DFT results

crystal  space group  system  functional  remark  result
interstitial H in amorphous In-Zn oxide (In:Zn = 1:2)  -  charge -1, with H bonded to In at 1.92 Å, In at 2.04 Å, and 2.55 Å from the nearest O  r2SCAN  a learned potential made the glass; this method's wavenumbers just missed their lab check  highest harmonic vibrational frequency of H 1249 cm-1; net charge on H by Bader partitioning -0.47 e
amorphous HfO2 with 6.7 OH per nm²  -  reaction O-[C4H12NSi]* + HfCpCl3 → O-Hf(C5H5)Cl2* + [C4H12NSi]Cl (HfCpCl3 = trichloro(cyclopentadienyl)hafnium) at a full inhibitor layer of bis(dimethylamino)dimethylsilane (bound by SiMe2(NMe2)2 + H* → SiC4H12N* + C2H7N; 1.7 per nm²), less one molecule per cell,, 1.19 nm² cell, gas at 10 Pa  transition-state theory on rev-vdW-DF2//r2SCAN+rVV10  not checked against measurements; one patch of a glass that a learned potential made; with estimated vibrations  log10 k_fwd (k_fwd in s⁻¹, adsorbed reactant) at 250 °C -7.8
gas-phase reaction RhHBr2 → RhBr + HBr  -  -  transition-state theory on ωB97M-V//PBE0-D3(BJ)  not checked against measurements; the saddle lies below the separated products; unsure, as CCSD(T) disagrees; the functionals disagree widely; a ground state's spin is unsure; spin-orbit coupling is treated only roughly; spin-contaminated; the program warned about an electronic state; the products need a change of spin  log10(k∞/s⁻¹) at 200 °C 4.1; log10(k∞/s⁻¹) at 300 °C 5.7; log10(k∞/s⁻¹) at 400 °C 6.9
amorphous HfO2 on an amorphous In3GaZn2O8 substrate  -  Zn atom (bonded to 3 O at 1.85 to 1.93 Å; 2.9 Å from the defect's centre; 1.5 Å into the amorphous In3GaZn2O8 from the interface) at an O vacancy with added H (charge +3; 0.3 Å into the amorphous HfO2 from the interface) in a stack  r2SCAN ΔSCF on HSE06 geometries  atoms' shifts narrowly missed their lab check; one small model of the interface; includes a wider rearrangement of the stack; atoms move off their sites; the passivant doesn't stay bonded at the defect  ΔE_B(Zn 2p) referenced to the average line position inside the a-In3GaZn2O8 layer without the defect 1.36 eV
substitutional nitrogen impurity (N_O) in amorphous InGaZnO4  -  O site originally coordinated by Ga (1.89 Å), Zn (1.95 Å) and In (2.12 Å)  HSE06 (relaxed in HSE06)  a learned potential made the glass; not checked against measurements, and a related check on crystals missed; one site in one model; includes a lasting rearrangement of the glass  effective correlation energy U_eff 0.01 eV
Ir (fcc) sigma-9 (221)[1-10] symmetric tilt boundary containing C  -  solute concentration at the boundary of 1 atom/0.89 nm²  PBEsol  only its sign in r2SCAN was checked against measurements  change in ideal work of separation per segregant atom, Rice-Wang thermodynamic model, segregant at its most favourable site on either fracture surface (negative if embrittling) -0.54 eV
surface-bound CH3NH on aluminum-terminated RuAl(100)  -  -  rev-vdW-DF2  -  Bader charge on the adsorbate (net) -0.90 e; ΔΦ upon adsorption (1 adsorbate per 1.07 nm²) -0.19 eV; highest-frequency harmonic mode of the adsorbate 3316 cm-1
OsSi  Pm-3m  interstitial Si  r2SCAN + defect scattering theory  not checked against measurements; a host atom left its site as it relaxed; spin-orbit coupling would change it; may not be converged with the cell's size  residual resistivity per atomic percent in the dilute limit 16.9 μΩ cm per at.%
elementary step SiH2(CH3)2* + * → SiH(CH3)2* + H* on Mo(110)  -  -  rev-vdW-DF2  not checked against measurements  reaction energy for separately adsorbed reactants and products -0.31 eV
amorphous In-Ga-Zn oxide (In:Ga:Zn = 2:2:1)  -  O atom (bonded to 1 In, 1 Ga and 2 Zn at 1.90 to 2.22 Å), defect-free, quenched sample 7  r2SCAN  such values missed their lab check; a learned potential made the glass  oxygen-17 quadrupolar coupling C_Q 1.21 MHz; quadrupolar asymmetry parameter η_Q 0.56
4H-silicon carbide  P6_3mc  Pd_C defect, 4H host, defect with net charge +2 on the hexagonal carbon lattice site  r2SCAN + T-matrix  not checked against measurements; the defect's scattering is probably a little low; a weak resonance can come from the cell's size  ν_res for phonon scattering 2.2 THz
rutile TiO2 with 1 Mg for Ti and 2 F for O in 16 formula units  -  lowest arrangement found, stress-free, space group Cm, the ideal rutile cell's axes a ≤ b  PBEsol  the same calculation in PBEsol on the r2SCAN+rVV10 structure missed its lab check  aa component of the electronic dielectric tensor 6.56; ε_∞ along b 6.56; ε^∞_cc 7.96